{"formula": "ordered CuGa0.5Al0.5O2", "sg": "P-3m1", "case": "neutral Cu vacancy defect, under -1.2% of biaxial strain in the (0001) plane, 32-atom cell, from the pure elements", "xc": "GGA-PBEsol", "formation energy [eV]": 1.23}
{"formula": "In2AsSb", "sg": "P3m1", "case": "neutral In vacancy (next to 3 As and 1 Sb), under +1% of biaxial strain in the (0001) plane, 36-atom cell, from the pure elements", "xc": "revPBE", "remark": "doubtful: it includes the strain energy of another functional's geometry", "formation energy [eV]": 2.60}
{"formula": "HfSnGe2O8", "sg": "C222", "case": "neutral Ge vacancy, 36-atom cell, from the pure elements", "xc": "PET-OMat-S (machine-learned potential)", "formation energy [eV]": 9.89}
{"formula": "AuPd", "sg": "R-3m", "case": "neutral Au vacancy defect, under +1% of biaxial strain in the (0001) plane ({111} on the underlying cubic axes), 32-atom cell, Au-rich", "xc": "GGA-PBEsol", "remark": "doubtful", "formation energy [eV]": 1.46}
{"formula": "WMoN2", "sg": "Pmm2", "case": "neutral W vacancy, 32-atom cell, from the pure elements", "xc": "GGA-PBE", "formation energy [eV]": -2.17}
{"formula": "Mo2WTa3", "sg": "Amm2", "case": "neutral W-on-Ta antisite defect (next to 4 Mo, 6 Ta and 4 W), 24-atom cell, from the pure elements", "xc": "r²SCAN", "formation energy [eV]": 0.03}
{"formula": "ScSi2TaO8", "sg": "I-4m2", "case": "neutral O vacancy defect (site 1 of 2), 36-atom cell, from the pure elements", "xc": "GGA-PBE", "formation energy [eV]": 5.48}
{"formula": "ordered Hg0.5Zn0.5S0.5Se0.5", "sg": "R3m", "case": "neutral Hg vacancy defect (site 2 of 4), 48-atom cell, from the pure elements", "xc": "GGA-PBEsol", "formation energy [eV]": 1.41}
{"formula": "Ti2ZrPb3O9", "sg": "P4mm", "case": "neutral O vacancy defect (site 1 of 6), 30-atom cell, from the pure elements", "xc": "GGA-PBE", "formation energy [eV]": 5.12}
{"formula": "Li3Al2GaO6", "sg": "C2/m", "case": "neutral Li vacancy (site 1 of 2), 48-atom cell, from the pure elements", "xc": "r²SCAN", "formation energy [eV]": 5.36}
{"formula": "ordered W0.5Mo0.5SSe", "sg": "P-6m2", "case": "neutral S vacancy defect, 24-atom cell, from the pure elements", "xc": "DFT-LDA", "remark": "doubtful: it includes the strain energy of another functional's geometry", "formation energy [eV]": 3.85}
{"formula": "Al4GaInN6", "sg": "Cm", "case": "neutral N vacancy defect (site 3 of 6), 36-atom cell, from the pure elements", "xc": "PET-OMat-S (machine-learned potential)", "formation energy [eV]": 3.94}
{"formula": "Ta2AgAl5", "sg": "P4/mmm", "case": "neutral Ta-on-Al antisite (next to 8 Al and 4 Ta), 32-atom cell, from the pure elements", "xc": "SevenNet-l3i5 (machine-learned potential)", "formation energy [eV]": 0.10}
{"formula": "Pb3C2Ge", "sg": "P3m1", "case": "neutral Ge vacancy, 24-atom cell, from the pure elements", "xc": "GGA-PBE", "formation energy [eV]": -1.42}
{"formula": "ordered Cd0.4Zn0.6S", "sg": "Cm", "case": "neutral Zn vacancy defect (site 2 of 3), 30-atom cell, from the pure elements", "xc": "GGA-PBE", "formation energy [eV]": 4.11}
{"formula": "AlInNSb", "sg": "R3m", "case": "neutral N vacancy defect, 28-atom cell, from the pure elements", "xc": "GGA-PBE", "formation energy [eV]": 0.00}